First-principles data

Within rev-vdW-DF2, MoO2Br2(a) → MoO2Br(a) + Br(a) on Si-terminated t-MoSi2(112) predosed to a coverage of 8.1 Cl atoms/nm² (1.24 nm² of surface per periodic cell) (remark: the layer has a lower arrangement that the search missed; the barrier may be far too high, as the path may not begin at the reactant's lowest pose; the saddle has no imaginary mode on a rigid slab; the surface itself rearranges; the layer rearranges into a higher form than its reference, and a lower one may exist; may include a further rebuilding of the surface) is found to have a Mo-Br separation at the saddle point for the dissociating bond of 3.45 Å, a net charge on the adsorbate at the saddle point (Bader partitioning) of -1.96 e and a ΔZPE‡ (forward) of 0.00 eV.